First-principles data

HSE06 ΔSCF on r2SCAN+rVV10 geometries predicts that an O atom (bonded to C, and to Si of the surface) of intact adsorbed acetic acid on clean (11-20) surface of the 4H polytype of SiC (surface coverage 0.93 nm⁻²) (remark: at best metastable, as a reacted form is lower) has a core-level O 1s binding energy (from the vacuum level of the adsorbate-free surface, calibrated to one measured line) of 536.74 eV.
r2SCAN-D4//ωB97X-D3(BJ) predicts that the intermediate complex on the reactant side of the transition state for the gas-phase insertion MoCl5 + SiHCl → Mo(SiHCl2)Cl4 (2S+1 = 2) (remark: not checked against measurements) has an enthalpy at 298 K relative to the separated reactants of -133.5 kJ/mol.
PBE0-D3(BJ)/SMD//B3LYP-D4 gives the solution-phase oxidation by HO2⁻ of the Ga–As linkage in Ga(OH)2(H2O)–AsH2 (a cluster mimicking GaAs, with water as solvent) (1 M etchant, +3 explicit H2O, multi-step oxidation) (remark: this method missed its lab check; the metal has fewer neighbors than in many solids, so may react far more easily than its film; the metal may hold too few waters; ωB97M-V's barriers on metals are below measured ones) a Gibbs energy barrier at 25 °C (largest rise from the reactants or any minimum reached first, even off the path) of 84.9 kJ/mol and a log10 of the Eyring rate per bond in s⁻¹ (25 °C, 1 mol/L of etchant) of -2.1.
r²SCAN predicts that V [Im-3m] (under uniaxial tension along [111], all other stress components relaxed) has a strain energy (at 22.5% tensile strain) of 154.8 meV/atom and a strain energy (at 25% tensile strain) of 198.4 meV/atom.
HSE06 (relaxed in HSE06) + transition-state theory with r2SCAN prefactors gives oxygen vacancy in amorphous In–Ga–Zn–O (In:Ga:Zn = 1:2:1) (realization no. 3 of the 171-atom cell) (remark: a learned potential made the glass; not checked against measurements; corrected for the glass's own relaxation) a log10 of the defect's diffusivity in cm²/s (at 100 °C, Fermi level at the conduction band minimum, with trapping at charge 0) of -22.6.
transition-state theory on RPBE//r2SCAN+rVV10 gives the etch step CF4(g) → CF3 (on 1 C) + F (on 1 C) (CF4 breaking its C-F bond) on bare diamond(100) surface in its (2×1) symmetric-dimer reconstruction (1.01 nm² surface cell) (remark: not checked against measurements; its electronic state is in doubt; r2SCAN+rVV10's magnetism here may be an artefact) a log10 of the rate of crossing the barrier in s⁻¹ (from the gas at 1 Torr, per free site, 25 °C) of -32.9, a log10 of the rate of crossing the barrier in s⁻¹ (from the gas at 1 Torr, per free site, 250 °C) of -17.3 and a log10 of the rate of crossing the barrier in s⁻¹ (from the gas at 1 Torr, per free site, 600 °C) of -8.8.
r2SCAN+rVV10//rev-vdW-DF2 gives the reaction SiH3CH3* → CH3* + SiH3* on Si-terminated TaSi2(10-12) precovered with 7.9 Br per nm² (1.53 nm² cell) (remark: the same calculation in rev-vdW-DF2 missed its lab check on clean surfaces' barriers; the layer has a lower arrangement that the search missed; the surface itself rearranges; the layer rearranges into a higher form than its reference, and a lower one may exist; may include a further rebuilding of the surface; the clean surface's value is doubtful) an energy of the transition state less that on the clean surface, both relative to the gas of 3.67 eV.
HSE06-D3(BJ) on r2SCAN+rVV10 geometries predicts that a single H2 molecule on freestanding single-layer 1H-MoS2 with a one-ring pore removing three Mo and three S columns (remark: r2SCAN+rVV10 missed its lab check on the few such cases measured; the empty sheet may be in a higher spin state; one such state, which may not be the lowest) has an energy relative to the free gas (chemisorbed) of -0.91 eV.
HISS gives interstitial H in amorphous Sn-Zn oxide (Sn:Zn = 1:2) (mean over sites) (remark: a learned potential made the glass; not checked against measurements; some of its traps are shallow in r2SCAN, and may ionise in a larger cell) a transition level below conduction band (+1/-1) of -0.23 eV, a transition level below conduction band (+1/-1, after any downhill hop at each charge) of -0.26 eV and a transition level below conduction band (+1/-1, counting only the hydride at -1) of -0.53 eV.
LAK on r2SCAN geometries gives an O atom (bonded to 2 Ga and 2 Zn; 3.88 Å from the defect) at interstitial H (charge -1; as a hydroxyl; nearest metals Ga at 2.4 Å, Zn at 2.5 Å, Zn at 2.7 Å, Ga at 3.2 Å and Ga at 3.2 Å) in amorphous Ga-Zn oxide (Ga:Zn = 2:1) (remark: such values missed their lab check; a learned potential made the glass; metals trap two of the electrons) a quadrupole coupling C_Q of ¹⁷O of -3.40 MHz.
r²SCAN predicts that zirconium incorporated on the hafnium sublattice adjacent to a native oxygen interstitial in ferroelectric orthorhombic HfO2 (charge 0, at a 3-fold site of O, C1 symmetry, local vibrational mode: the only one, mainly a stretch of O-O) has a share of the mode's kinetic energy (on the defect's O) of 0.54 and a share of the mode's kinetic energy (on an O 1.45 Å from the defect's O) of 0.44.
ωB97M-V/C-PCM//B3LYP-D4 predicts that GeH3–SiH3 + H3O⁺(aq) (Ge–Si acid hydrolysis, SiGe cluster model) (direct mechanism with no adduct intermediate, 3 additional explicit waters, etchant concentration 1 mol/L) (remark: this method missed its lab check; ωB97M-V's barriers for Ge and SiGe are far above those from measured etch rates) has a Gibbs energy barrier at 25 °C (largest rise from the reactants or any minimum reached first) of 208.0 kJ/mol and a log10 of the Eyring rate per bond in s⁻¹ (25 °C, 1 mol/L of etchant) of -23.7.
transition-state theory on HSE06-D3(BJ)//r2SCAN+rVV10 with a ωB97M-V cluster correction predicts that the etch step (*Ge)(*GeH)2Ge• + CH3Cl(g) → (*Ge)(*GeH)2GeCl + CH3(g) (the dangling bond taking Cl from CH3Cl) on H-Ge(110) surface with each top Ge atom singly terminated (1.36 nm² surface cell) (remark: r2SCAN+rVV10 missed its lab check on barriers; semilocal DFT tends to lower or remove radicals' barriers) has a log10 of the rate of crossing the barrier in s⁻¹ (from the gas at 1 Torr, per free site, 25 °C) of -5.3, a log10 of the rate of crossing the barrier in s⁻¹ (from the gas at 1 Torr, per free site, 250 °C) of -1.4, a log10 of the rate of crossing the barrier in s⁻¹ (from the gas at 1 Torr, per free site, 600 °C) of 0.9, a log10 of the rate constant of crossing the barrier in s⁻¹ (from the adsorbed state, 25 °C) of 0.7 and a log10 of the rate constant of crossing the barrier in s⁻¹ (from the adsorbed state, 250 °C) of 5.7.
RPBE//rev-vdW-DF2 gives cyclo[CH2CHCHCH2CHCHCHCH]_ad + O_ad → cyclo[CH2CHCHCHCHCHCHCH]_ad + OH_ad on the (100) surface of Rh (remark: not checked against measurements) a reaction energy (each species adsorbed separately) of -0.61 eV.
r²SCAN predicts that a Si dangling bond with two Si back bonds and one O back bond near the Si(001)/HfSiO4 interface after Cl addition (d = 0.7 Å into Si, interface 1: upper Si(001)/HfSiO4) (remark: one site in one model; the site was built around H, so may be tight; a lower structure may be missing; not checked against measurements) has a passivation reaction energy (negative if exothermic) exchanging atoms with Cl2 molecules (Fermi level at mid-gap of Si) of -2.71 eV and a passivation reaction energy (negative if exothermic) from HCl, releasing 1/2 H2 (Fermi level at mid-gap of Si) of -1.74 eV.
PBEsol predicts that the band of the bend of OH bonded to Mo and Si (one mode per cell) at the reacting site before the step O-H* + O-MoOCl3* → (O)2MoOCl2* + HCl (earlier: MoOCl4 binds at O-H and loses Cl as HCl) on a-SiO2 with 4.1 surface OH sites per nm² (cell area 1.5 nm²) (remark: such values missed their lab check in r2SCAN+rVV10; one small patch, and a learned potential made the glass) has a harmonic wavenumber of 1185 cm-1.